Computed values

Formula & Case & Theory & Remark & Result \\
\hline
F-adsorbed Pd(111) (θ = 5.1 F/nm², initially adsorbate-free surface) & reaction F(g) → F(surface), in-plane supercell area: 0.79 nm2 & rev-vdW-DF2//r²SCAN+rVV10 & r2SCAN+rVV10 missed its lab check; its electronic state is in doubt; r2SCAN+rVV10's magnetism here may be an artefact & mean ΔE$_{rxn}$ from zero up to this coverage -3.29 eV \\
initially bare diamond(100), with symmetric dimers (2×1), after adsorbing 7.9 HF per nm² & reaction HF(g) → HF(surface, split or whole), in-plane supercell area: 1.01 nm2 & RPBE//r²SCAN+rVV10 & r2SCAN+rVV10 missed its lab check on metals; r2SCAN+rVV10's magnetism here may be an artefact & mean ΔE$_{rxn}$ from zero up to this coverage -2.66 eV; average reaction energy from 4.0 per nm² to this coverage -2.59 eV \\